r2SCAN run on LaZrF7 (space group P2_1) finished: enthalpy of formation = -4.22 eV atom⁻¹
r²SCAN+rVV10 run on ScTeI (space group P3m1) finished: magnetic moment per atom = 0.00 μB/atom
r2SCAN run on Cs2Cr7O16 (space group P-42m) finished: enthalpy of formation = -2.13 eV atom⁻¹
r2SCAN run on Li3Cu3V2O8 (space group P1) finished: magnetic moment per atom = 0.00 μB/atom
PBE run on SrZnSn (space group P6_3/mmc) finished: magnetic moment per atom = 0.00 μB/atom
DD-r²SCANH run on K3(CO3)F (space group R-3c) finished: theoretical energy band gap = 8.85 eV
r2SCAN run on SrPd (space group Cmcm) finished: mass density = 5.94 g/cc, energy relative to the most stable decomposition products = -18 meV per atom, atomisation energy per atom = 3.55 eV atom⁻¹, N(E_F) = 0.24 per eV per atom
r²SCAN+rVV10 run on LaMg2RuO6 (space group C2/m) finished: enthalpy of formation = -2.52 eV atom⁻¹
r²SCAN+rVV10 run on PbI2 (space group P42/mnm) finished: enthalpy of formation = -0.68 eV atom⁻¹; vs experiment: PbI2 (P-3m1): formation enthalpy -175.48 kJ/mol, or -0.60624 eV/atom (298 K)
r2SCAN run on ZrNi4Sn (space group F-43m) finished: mass density = 9.11 g/cc, energy relative to the most stable decomposition products = 29 meV per atom, atomisation energy per atom = 4.95 eV atom⁻¹, N(E_F) = 0.83 per eV per atom
r2SCAN run on U3TiBi3Sb2 (space group P6_3/mcm) finished: mass density = 11.15 g/cc, energy relative to the most stable decomposition products = 10 meV per atom, atomisation energy per atom = 4.17 eV atom⁻¹, N(E_F) = 0.56 per eV per atom
PBE run on Ta3Ir7Cu10 (space group P4/mmm) finished: cell volume per atom = 13.7 Å3/atom
r²SCAN+rVV10 run on CuI (space group Fm-3m) finished: theoretical energy band gap = 0.00 eV; vs experiment: CuI (γ, F-43m): band gap 3.1 eV (direct)
HSE06 run on LiAgF4 (space group C2/m) finished: theoretical smallest direct gap = 3.56 eV, mass density = 4.17 g/cc
PBE run on CsTlI4 (space group I-4) finished: mass density = 4.23 g/cc, atomisation energy per atom = 2.07 eV atom⁻¹
r²SCAN+rVV10 run on ferroelectric Sn2P2S6 finished: enthalpy of formation = -0.40 eV atom⁻¹